## fcc Rh(100) roughened by a two-layer-high mound of about one monolayer of its own atoms, 116 Å² surface cell
LAK + Boltzmann transport results
remark: the same calculation in r2SCAN missed its lab check
complement of the specularity parameter, 1 - p (0 for specular scattering): 0.981
thickness-normalized surface resistivity contribution, Δρ·t per surface, thick film: 6.47 μΩ cm nm

## beta-Si3N4, Sb at the Si position, charge -1, Sb relaxed off the site, like an interstitial beside a vacancy, no free-carrier scattering, 1e20 defects/cm³
PBEsol (partly with r²SCAN force constants) + T-matrix and Boltzmann transport results
remark: the same calculation in r2SCAN missed its lab check on dopants that give free carriers; this method makes the pure crystal's conductivity far too high
average phonon-defect scattering rate at 2 THz due to the mass difference only: 2.4 ns⁻¹
average phonon-defect scattering rate at 3 THz due to the mass difference only: 22 ns⁻¹
average phonon-defect scattering rate at 4 THz due to the mass difference only: 95 ns⁻¹
average phonon-defect scattering rate at 6 THz due to the mass difference only: 160 ns⁻¹
average phonon-defect scattering rate at 8 THz due to the mass difference only: 80 ns⁻¹
average phonon-defect scattering rate at 12 THz due to the mass difference only: 62 ns⁻¹

## gas-phase dissociative ionization e⁻ + TiMeCl → TiMe⁺ + Cl + 2 e⁻
B2GP-PLYP-D3(BJ)//ωB97X-D3(BJ) results
remark: not checked against measurements
reaction threshold energy from thermochemistry at 0 K: 11.29 eV

## scission of surface-bound CHCHCHCHCHCHCCH into surface-bound CHCHCHCHCCH and C2H2 on the Al termination of θ-CuAl2(001)
RPBE//rev-vdW-DF2 results
remark: the surface itself rearranges
activation energy (Ea) relative to the adsorbed reactant state: 1.45 eV

## ZnSe in F-43m, slip by 1/6[11-2] on (111), in the glide set, with 10×10²⁰ free holes per cm³
PBEsol on r²SCAN geometries results
remark: not checked against measurements
unstable SFE with out-of-plane relaxation only: 659 mJ/m²
generalized stacking fault energy (GSFE) at the end of the slip path, relaxed only normal to the fault plane: 20.5 mJ/m²

## AsBr2⁺ formation from gas-phase AsOBr2 (e⁻ + AsOBr2 → AsBr2⁺ + O + 2e⁻)
PBE0-D3(BJ)//ωB97X-D3(BJ) results
remark: not checked against measurements
reaction threshold energy from thermochemistry at 0 K: 11.71 eV

## SiO2 on relaxed Si0.5Ge0.5(001), Si atom (bonded to 4 O at 1.61 to 1.63 Å; 5.7 Å into the amorphous SiO2 from the interface) in a stack
PBEsol ΔSCF on HSE06 geometries results
remark: atoms' shifts narrowly missed their lab check; one small model of the interface; the alloy is an ordered stand-in; the frozen core made Si's shifts 12% too large in test molecules; includes this model's interface dipole
ΔBE(Si 2p) vs. the Si0.5Ge0.5 interior mean: 4.10 eV
Si 2p core-level shift in the initial-state approximation, referenced to the mean line inside the Si0.5Ge0.5: 1.62 eV
final-state screening component of the Si 2p XPS shift from the mean line in the bulk-like region of the Si0.5Ge0.5: 2.48 eV

## free-standing (001) slab of tetragonal (P42/nmc) Hf0.5Zr0.5O2 with 6 cation layers, indexed on a 3.6 × 3.6 × 5.2 Å cell, Hf and Zr in alternate planes, with 1 H2O taken up on each face per 26 Å² cell
r²SCAN+rVV10 results
remark: this method missed its lab check; the film left that phase as it relaxed, and what it became depends on the search
average adsorption energy E_ads per H2O molecule, referenced to the clean slab (negative if favourable): -2.172 eV

## CuAl in C2/m, Co at the Cu position, the 4i Cu site whose nearest neighbor is Al at 2.38 Å, cell with β = 125°
RPBE + defect scattering theory results
remark: not checked against measurements
Tr(Δρ0)/(3c) (c → 0): 4.42 μΩ cm per at.%

## tetragonal P42/nmc Hf0.5Zr0.5O2 with Ti substituting 12.5% of the cations, clamped to the polar phase's (111) plane at 0% biaxial strain, in its own lowest orientation, one quasi-random Hf14Zr14Ti4O64 cell
r²SCAN+rVV10 results
remark: the tetragonal cell is distorted, and is tetragonal only on average
crystal density: 7.761 g/cm3
ω_eff of the polar phonons: 194 cm⁻¹

## pristine AlN(10-10), etch step CHF3(g) → CF2 (near the surface, with no covalent bond to it) + F (on 1 Al) + H (on 1 N) (CHF3 breaking its C-F bond), 0.93 nm² cell
rev-vdW-DF2//r²SCAN+rVV10 results
remark: not checked against measurements
adsorption energy E_ads before reaction (negative = exothermic): -0.65 eV
energy of reaction (infinitely separated reactants to product): -1.18 eV

## wurtzite AlN doped with 16.7% Lu on the cation sites, (0001) film at 0% biaxial strain, one quasi-random Al40Lu8N48 cell
r²SCAN+rVV10 results
remark: not checked against measurements
a lattice parameter: 3.207 Å
c-axis length: 5.047 Å